Within r2SCAN shifted to the HSE06 gap, lanthanum oxytelluride in #194 is found to have a computed blueshift of the absorption onset from the bandgap of 0.40 eV, a photon energy hν at the 10 per micron onset of direct absorption of 3.26 eV, a direct contribution to the absorption coefficient at 589 nm of 0.18 per μm and an ideal PCE at 0.5 μm absorber thickness (direct transitions only) of 13.3 %.
Within r2SCAN+rVV10, TlCeCuSe₃ in #63 is found to have a mean net atomic charge of Tl from Bader analysis of 0.62 e, a mean net atomic charge of Ce from Bader analysis of 1.80 e, a mean net atomic charge of Cu from Bader analysis of 0.34 e and a mean net atomic charge of Se from Bader analysis of -0.92 e.